Crystal	Symmetry	Theory	Width of the hyperbolic frequency range [eV]	Mean imaginary dielectric constant ε₂ due to interband transitions at wavelengths of 800 to 2500 nm
TaAu4Zn5	P4/mmm, No. 123	r²SCAN	0.00	42
SmMgPt	P-62m, No. 189	r²SCAN	0.00	39
NbWMo4	Cmmm, No. 65	r²SCAN	0.00	28
Sr6Ag2Al	Fmmm, No. 69	r²SCAN	0.00	29
Pd2AuTe4	C2/m	r2SCAN+rVV10	0.00	50
Ta3Nb4Sn	P4/mmm, No. 123	r²SCAN	0.00	48
Sc4PdAu2Zn	R-3m	r²SCAN	0.00	26
VRu3	Pmm2, No. 25	r²SCAN	0.00	88
nickel germanide	C2/m, No. 12	r²SCAN	0.00	32
Ca2PdZn2P3	P6_3/mmc, No. 194	r²SCAN	0.41	3.8
Sc4Ir2PdZn	R-3m, No. 166	r²SCAN	0.00	36
Sc2Pd3In2	R-3m, No. 166	r²SCAN	0.00	33
Ca2Pt4GeAs3	P-4m2, No. 115	r²SCAN	0.00	29
Ca2TiNbN4	P2/m, No. 10	r²SCAN	0.00	0.73
ScNi2Al2	P4/nmm, No. 129	r²SCAN	0.00	43
CoRhPd	Cmcm	r²SCAN	0.00	53